Simulation summary

Task: estimate the PBE0-D3(BJ)/SMD//B3LYP-D4 with no outer waters result for the aqueous conversion of [Co(C2H8N2)(OH)(H2O)3]²⁺ (octahedral, singlet, ligand bound by 2 amine N) to [Co(C2H8N2)(OH)(H2O)3]²⁺ (octahedral, quintet, ligand bound by 2 amine N) (ligand, in any protonation state: ethylenediamine) (remark: not checked against measurements).
Answer: standard Gibbs free energy change at 25 °C 24.1 kJ/mol

Task: estimate the ωB97M-V/SMD//B3LYP-D4 with no outer waters result for the aqueous conversion of [AsO2(HPO4)(OH)]²⁻ (tetrahedral, singlet, ligand bound by 1 phosphoryl O, protonated at phosphoryl O) to [AsO(HPO4)(OH)3]²⁻ (trigonal bipyramidal, singlet, ligand bound by 1 phosphoryl O, protonated at phosphoryl O) (balanced by liquid water; ligand, in any protonation state: phosphate) (remark: not checked against measurements).
Answer: standard Gibbs free energy change at 25 °C 22.7 kJ/mol

Task: estimate the LC-ωPBE-D3(BJ)/SMD//B3LYP-D4 with no outer waters result for the aqueous conversion of [MoO2(C6H4O2)2]²⁻ (distorted octahedral, singlet, ligand bound by 4 phenolic O) to [MoO2(C6H4O2)(C6H5O2)(OH)]²⁻ (octahedral, singlet, ligand bound by 3 phenolic O, protonated at phenolic O) (balanced by liquid water; ligand, in any protonation state: catecholate) (remark: not checked against measurements).
Answer: standard Gibbs free energy change at 25 °C 32.4 kJ/mol

Task: estimate the ωB97M-V/SMD//B3LYP-D4 with 12 explicit outer waters and a learned potential's vibrations result for the aqueous conversion of [RuO2(C2O4)(H2O)] (trigonal bipyramidal, triplet, ligand bound by 2 carboxyl O) to [RuO(C2O4)(OH)2(H2O)] (octahedral, singlet, ligand bound by 2 carboxyl O) (balanced by liquid water; ligand, in any protonation state: oxalate) (remark: not checked against measurements; unsure by about 10 kJ/mol).
Answer: standard Gibbs free energy change at 25 °C 21.0 kJ/mol

Task: estimate the r2SCAN-D4/SMD//B3LYP-D4 with no outer waters result for the aqueous conversion of [Fe(C5H7O2)2(H2O)2]⁺ (octahedral, sextet, ligand bound by 4 carbonyl O) to [Fe(C5H7O2)2(H2O)]⁺ (trigonal bipyramidal, sextet, ligand bound by 4 carbonyl O) (balanced by liquid water; ligand, in any protonation state: acetylacetonate) (remark: not checked against measurements).
Answer: standard Gibbs free energy change at 25 °C 22.4 kJ/mol

Q: What does PBE0-D3(BJ)/SMD//B3LYP-D4 with no outer waters give for the aqueous conversion of [Bi(C2H8N2)(OH)(H2O)4]²⁺ (distorted pentagonal bipyramidal, singlet, ligand bound by 2 amine N) to [Bi(C2H8N2)(OH)(H2O)2]²⁺ (square pyramidal, singlet, ligand bound by 2 amine N) (balanced by liquid water; ligand, in any protonation state: ethylenediamine) (remark: not checked against measurements)?
A: The standard Gibbs free energy change at 25 °C is -16.6 kJ/mol.

Task: estimate the PBE0-D3(BJ)/SMD//B3LYP-D4 with no outer waters result for the aqueous conversion of [Cr(C6H6O7)(H2O)4]⁺ (octahedral, quartet, ligand bound by 1 alcohol O and 1 carboxyl O, protonated at carboxyl O ×2) to [Cr(C6H6O7)(H2O)3]⁺ (octahedral, quartet, ligand bound by 1 alcohol OH and 2 carboxyl O, protonated at carboxyl O and coordinated alcohol O) (balanced by liquid water; ligand, in any protonation state: citrate) (remark: not checked against measurements).
Answer: standard Gibbs free energy change at 25 °C -14.0 kJ/mol

Q: What does r2SCAN-D4/SMD//B3LYP-D4 with no outer waters give for the aqueous conversion of [Hg(NH2OH)2(H2O)3]²⁺ (distorted square pyramidal, singlet, ligand bound by 2 amine N, protonated at O on N ×2) to [Hg(NH2OH)2(H2O)2]²⁺ (seesaw, singlet, ligand bound by 2 amine N, protonated at O on N ×2) (balanced by liquid water; ligand, in any protonation state: hydroxylamine) (remark: not checked against measurements)?
A: The standard Gibbs free energy change at 25 °C is 7.2 kJ/mol.

Q: What does LC-ωPBE-D3(BJ)/SMD//B3LYP-D4 with no outer waters give for the aqueous conversion of [MnI(H2O)5]⁺ (octahedral, sextet) to [MnI(H2O)4]⁺ (trigonal bipyramidal, sextet) (atom balance closed with H2O(liq)) (remark: not checked against measurements)?
A: The standard Gibbs free energy change at 25 °C is 8.7 kJ/mol.

Q: What does ωB97M-V/SMD//B3LYP-D4 with no outer waters give for the aqueous conversion of [Ce(C2H3O3)(H2O)7]²⁺ (dodecahedral, doublet, ligand bound by 1 carboxyl O, protonated at alcohol O) to [Ce(C2H3O3)(H2O)6]²⁺ (dodecahedral, doublet, ligand bound by 1 alcohol OH and 1 carboxyl O, protonated at coordinated alcohol O) (balanced by liquid water; ligand, in any protonation state: glycolate) (remark: not checked against measurements)?
A: The standard Gibbs free energy change at 25 °C is -6.0 kJ/mol.

Task: estimate the r2SCAN-D4/SMD//B3LYP-D4 with no outer waters result for the aqueous conversion of [TeO(C2H5NO2)(OH)2] (seesaw, singlet, ligand bound by 1 carboxyl O, protonated at amine N) to [TeO(C2H4NO2)(OH)] (seesaw, singlet, ligand bound by 1 amine N and 1 carboxyl O) (balanced by liquid water; ligand, in any protonation state: glycinate) (remark: not checked against measurements).
Answer: standard Gibbs free energy change at 25 °C 20.2 kJ/mol

Task: estimate the ωB97M-V/SMD//B3LYP-D4 with no outer waters result for the aqueous conversion of [Co(NO3)2(H2O)4]⁺ (octahedral, singlet, ligand bound by 2 O) to [Co(NO3)2(H2O)3]⁺ (pentagonal bipyramidal, quintet, ligand bound by 4 O) (balanced by liquid water; ligand, in any protonation state: nitrate) (remark: not checked against measurements).
Answer: standard Gibbs free energy change at 25 °C 26.1 kJ/mol

Task: estimate the r2SCAN-D4/SMD//B3LYP-D4 with no outer waters result for the aqueous conversion of [Mg(C4H3O6)(H2O)4]⁻ (octahedral, singlet, ligand bound by 1 alcohol O and 1 alcohol OH, protonated at coordinated alcohol O) to [Mg(C4H4O6)(OH)(H2O)2]⁻ (octahedral, singlet, ligand bound by 1 alcohol OH and 2 carboxyl O, protonated at alcohol O and coordinated alcohol O) (balanced by liquid water; ligand, in any protonation state: L-tartrate) (remark: not checked against measurements).
Answer: standard Gibbs free energy change at 25 °C -3.4 kJ/mol

Task: estimate the ωB97M-V/SMD//B3LYP-D4 with 12 explicit outer waters and a learned potential's vibrations result for the aqueous conversion of [Cu(C4H5NO4)(H2O)2] (square pyramidal, doublet, ligand bound by 1 amine N and 2 carboxyl O) to [Cu(C4H5NO4)(H2O)3] (square pyramidal, doublet, ligand bound by 1 amine N and 1 carboxyl O) (balanced by liquid water; ligand, in any protonation state: L-aspartate) (remark: not checked against measurements; unsure by about 10 kJ/mol).
Answer: standard Gibbs free energy change at 25 °C 7.0 kJ/mol

Task: estimate the r2SCAN-D4/SMD//B3LYP-D4 with no outer waters result for the aqueous conversion of [Hf(C6H5O)(OH)(H2O)6]²⁺ (dodecahedral, singlet, ligand bound by 1 phenolic O) to [Hf(C6H5O)(OH)(H2O)5]²⁺ (pentagonal bipyramidal, singlet, ligand bound by 1 phenolic O) (balanced by liquid water; ligand, in any protonation state: phenolate) (remark: not checked against measurements).
Answer: standard Gibbs free energy change at 25 °C 10.2 kJ/mol

Task: estimate the ωB97M-V/SMD//B3LYP-D4 with no outer waters result for the aqueous conversion of [Fe(C3H2O4)2(H2O)2]²⁻ (octahedral, quintet, ligand bound by 4 carboxyl O) to [Fe(C3H2O4)2(H2O)]²⁻ (square pyramidal, quintet, ligand bound by 4 carboxyl O) (balanced by liquid water; ligand, in any protonation state: malonate) (remark: not checked against measurements).
Answer: standard Gibbs free energy change at 25 °C 9.8 kJ/mol

Q: What does LC-ωPBE-D3(BJ)/SMD//B3LYP-D4 with no outer waters give for the aqueous conversion of [YBr(H2O)7]²⁺ (square antiprismatic, singlet) to [YBr(H2O)6]²⁺ (capped octahedral, singlet) (atom balance closed with H2O(liq)) (remark: not checked against measurements)?
A: The standard Gibbs free energy change at 25 °C is 6.8 kJ/mol.

Q: What does ωB97M-V/SMD//B3LYP-D4 with no outer waters give for the aqueous conversion of [Ni(HO2)(H2O2)(O2)(H2O)3] (octahedral, quartet, ligand bound by 2 O and 1 OH, protonated at O ×2 and coordinated O) to [Ni(HO2)(H2O2)(O2)(H2O)2] (octahedral, doublet, ligand bound by 3 O and 1 OH, protonated at O ×2 and coordinated O) (balanced by liquid water; ligand, in any protonation state: peroxide) (remark: not checked against measurements; a ligand is largely a radical, so the oxidation state is only formal)?
A: The standard Gibbs free energy change at 25 °C is 20.1 kJ/mol.

Task: estimate the LC-ωPBE-D3(BJ)/SMD//B3LYP-D4 with no outer waters result for the aqueous conversion of [Hg(C2H8N2)(OH)(H2O)]⁺ (distorted seesaw, singlet, ligand bound by 2 amine N) to [Hg(C2H8N2)(OH)]⁺ (T-shaped, singlet, ligand bound by 2 amine N) (balanced by liquid water; ligand, in any protonation state: ethylenediamine) (remark: not checked against measurements).
Answer: standard Gibbs free energy change at 25 °C -7.6 kJ/mol

Task: estimate the ωB97M-V/SMD//B3LYP-D4 with no outer waters result for the aqueous conversion of [Pb(H3SiO4)2(H2O)2] (distorted seesaw, singlet, ligand bound by 2 O, protonated at O ×6) to [Pb(H3SiO4)(H4SiO4)(OH)(H2O)] (seesaw, singlet, ligand bound by 1 O and 1 OH, protonated at O ×6 and coordinated O) (balanced by liquid water; ligand, in any protonation state: silicate) (remark: not checked against measurements).
Answer: standard Gibbs free energy change at 25 °C 8.8 kJ/mol

Task: estimate the PBE0-D3(BJ)/SMD//B3LYP-D4 with no outer waters result for the aqueous conversion of [Cu(NH3)2(H2O)4]³⁺ (octahedral, triplet) to [Cu(NH3)2(H2O)4]³⁺ (octahedral, singlet) (remark: not checked against measurements).
Answer: standard Gibbs free energy change at 25 °C 15.2 kJ/mol

Task: estimate the ωB97M-V/SMD//B3LYP-D4 with 12 explicit outer waters and a learned potential's vibrations result for the aqueous conversion of [SiO2(C6H5O3)(OH)]²⁻ (tetrahedral, singlet, ligand bound by 1 phenolic O) to [Si(C6H5O3)(OH)5]²⁻ (octahedral, singlet, ligand bound by 1 phenolic O) (balanced by liquid water; ligand, in any protonation state: maltolate) (remark: not checked against measurements; unsure by about 10 kJ/mol; a structure keeps a stray imaginary mode).
Answer: standard Gibbs free energy change at 25 °C 33.0 kJ/mol

Q: What does r2SCAN-D4/SMD//B3LYP-D4 with no outer waters give for the aqueous conversion of [Bi(C2O4)(OH)(H2O)3] (pentagonal pyramidal, singlet, ligand bound by 2 carboxyl O) to [Bi(C2O4)(OH)(H2O)] (seesaw, singlet, ligand bound by 2 carboxyl O) (balanced by liquid water; ligand, in any protonation state: oxalate) (remark: not checked against measurements)?
A: The standard Gibbs free energy change at 25 °C is 0.1 kJ/mol.

Task: estimate the ωB97M-V/SMD//B3LYP-D4 with no outer waters result for the aqueous conversion of [Zn(H2PO4)3(H2O)3]⁻ (octahedral, singlet, ligand bound by 2 phosphoryl O and 1 phosphoryl OH, protonated at coordinated phosphoryl O and phosphoryl O ×5) to [Zn(H2PO4)3(H2O)2]⁻ (trigonal bipyramidal, singlet, ligand bound by 3 phosphoryl O, protonated at phosphoryl O ×6) (balanced by liquid water; ligand, in any protonation state: phosphate) (remark: not checked against measurements).
Answer: standard Gibbs free energy change at 25 °C 3.8 kJ/mol

Q: What does PBE0-D3(BJ)/SMD//B3LYP-D4 with no outer waters give for the aqueous conversion of [Y(NH2O)(H2O)6]²⁺ (distorted dodecahedral, singlet, ligand bound by 1 O on N and 1 amine N) to [Y(NH2OH)(OH)(H2O)5]²⁺ (capped octahedral, singlet, ligand bound by 1 O on N, protonated at amine N) (balanced by liquid water; ligand, in any protonation state: hydroxylamine) (remark: not checked against measurements)?
A: The standard Gibbs free energy change at 25 °C is 2.3 kJ/mol.

Task: estimate the r2SCAN-D4/SMD//B3LYP-D4 with no outer waters result for the aqueous conversion of [Sn(C2H3O2)2(OH)2(H2O)2] (octahedral, singlet, ligand bound by 2 carboxyl O) to [Sn(C2H3O2)2(OH)2] (octahedral, singlet, ligand bound by 4 carboxyl O) (balanced by liquid water; ligand, in any protonation state: acetate) (remark: not checked against measurements).
Answer: standard Gibbs free energy change at 25 °C -1.2 kJ/mol

Task: estimate the LC-ωPBE-D3(BJ)/SMD//B3LYP-D4 with no outer waters result for the aqueous conversion of [Fe(C7H4O3)(H2O)4]⁺ (octahedral, sextet, ligand bound by 1 carboxyl O and 1 phenolic O) to [Fe(C7H5O3)(OH)(H2O)4]⁺ (octahedral, sextet, ligand bound by 1 carboxyl O, protonated at phenolic O) (balanced by liquid water; ligand, in any protonation state: salicylate) (remark: not checked against measurements).
Answer: standard Gibbs free energy change at 25 °C 16.7 kJ/mol

Q: What does LC-ωPBE-D3(BJ)/SMD//B3LYP-D4 with no outer waters give for the aqueous conversion of [Hg(NO3)2(H2O)4] (distorted octahedral, singlet, ligand bound by 2 O) to [Hg(NO3)2(H2O)3] (octahedral, singlet, ligand bound by 3 O) (balanced by liquid water; ligand, in any protonation state: nitrate) (remark: not checked against measurements)?
A: The standard Gibbs free energy change at 25 °C is -12.7 kJ/mol.

Q: What does r2SCAN-D4/SMD//B3LYP-D4 with no outer waters give for the aqueous conversion of [VO(C2H4NO2)(H2O)3]⁺ (distorted octahedral, doublet, ligand bound by 1 amine N and 1 carboxyl O) to [VO(C2H5NO2)(OH)(H2O)3]⁺ (octahedral, doublet, ligand bound by 1 carboxyl O, protonated at amine N) (balanced by liquid water; ligand, in any protonation state: glycinate) (remark: not checked against measurements)?
A: The standard Gibbs free energy change at 25 °C is 11.9 kJ/mol.

Q: What does r2SCAN-D4/SMD//B3LYP-D4 with no outer waters give for the aqueous conversion of [Ce(C3H2O4)2(OH)(H2O)2]²⁻ (distorted pentagonal bipyramidal, doublet, ligand bound by 4 carboxyl O) to [Ce(C3H2O4)2(OH)(H2O)3]²⁻ (dodecahedral, doublet, ligand bound by 4 carboxyl O) (balanced by liquid water; ligand, in any protonation state: malonate) (remark: not checked against measurements; Ce's f orbital was held fixed, which can move it by several kJ/mol)?
A: The standard Gibbs free energy change at 25 °C is 8.9 kJ/mol.

Q: What does PBE0-D3(BJ)/SMD//B3LYP-D4 with no outer waters give for the aqueous conversion of [Ce(SO3)(H2O)7]⁺ (capped square antiprismatic, doublet, ligand bound by 2 O) to [Ce(SO3)(H2O)8]⁺ (tricapped trigonal prismatic, doublet, ligand bound by 1 O) (balanced by liquid water; ligand, in any protonation state: sulfite) (remark: not checked against measurements)?
A: The standard Gibbs free energy change at 25 °C is 13.4 kJ/mol.

Task: estimate the ωB97M-V/SMD//B3LYP-D4 with no outer waters result for the aqueous conversion of [MoO(C2H6O7P2)(OH)(H2O)2] (distorted octahedral, doublet, ligand bound by 2 phosphoryl O, protonated at alcohol O and phosphoryl O ×2) to [MoO(C2H6O7P2)(OH)(H2O)] (trigonal bipyramidal, doublet, ligand bound by 2 phosphoryl O, protonated at alcohol O and phosphoryl O ×2) (balanced by liquid water; ligand, in any protonation state: 1-hydroxyethane-1,1-diphosphonate) (remark: not checked against measurements).
Answer: standard Gibbs free energy change at 25 °C -9.7 kJ/mol